Computed values

* hydroxylated rutile SnO2(110), with 4.7 terminal OH and 4.7 bridging OH per nm², Sn atom (in C2H8NOSn; bonded to O and N, and to 3 O of the surface) of the adsorbed product of the step (O)2Sn(NMe2)2* + H2O → (O)2Sn(NMe2)(OH)* + HNMe2 (earlier: Sn(NMe2)4 binds at O-H and loses NMe2 as HNMe2, then the grafted group loses NMe2 as HNMe2 to another O-H), coverage 0.78 per nm²: PBEsol ΔSCF on r²SCAN+rVV10 geometries (remark: its lab check passed, but had no case like this; one NMe2 had taken a further hydrogen beforehand, which the equation doesn't show; its calibration, in a metal, may not carry over; the product may have lower forms) E_B(Sn 3d5/2) (adsorbate-free surface E_vac = 0, calibrated to one experimental line) 492.18 eV
* surface-hydroxylated m-HfO2(-111) (2.3 OH_t and 2.3 OH_br per nm²), Sn atom (in C4H13N2OSn; bonded to 2 N and O, and to 2 O of the surface) of the adsorbed product of the step O-Sn(NMe2)3* + H2O → O-Sn(NMe2)2(OH)* + HNMe2 (earlier: Sn(NMe2)4 binds at O-H and loses NMe2 as HNMe2), coverage 0.76 × 10¹⁴ cm⁻²: r²SCAN ΔSCF on r²SCAN+rVV10 geometries (remark: its lab check passed, but had no case like this; its calibration, in a metal, may not carry over; the product may have lower forms) E_B(Sn 3d5/2) (adsorbate-free surface E_vac = 0, calibrated to one experimental line) 491.64 eV
* a-Al2O3-coated a-InGaZn4O7, added Sn atom (bonded to 6 O at 2.02 to 2.29 Å; 7.0 Å into the amorphous InGaZn4O7 from the interface) at Sn on Zn's site with added H (charge +3; 6.2 Å into the amorphous InGaZn4O7 from the interface) in a stack: PBEsol ΔSCF on HSE06 geometries (remark: atoms' shifts narrowly missed their lab check; one small model of the interface; includes a wider rearrangement of the stack) Sn 3d5/2 core level to amorphous InGaZn4O7 VBM energy separation (calibrated to one measured peak) 485.58 eV
* clean CoSi2(111) surface with Si–Co–Si trilayer termination, Sn atom (bonded to 2 Cl, and to Si of the surface) of intact adsorbed SnCl4, coverage 0.91 × 10¹⁴ cm⁻²: RPBE ΔSCF on r²SCAN+rVV10 geometries (remark: its lab check passed, but had no case like this; partly dissociated, with a bond stretched by over 18%; its calibration, in a metal, may not carry over; at best metastable, as a reacted form is lower) binding energy of the Sn 3d5/2 photoemission line (zero at the Fermi level, calibrated using one measured line) 486.11 eV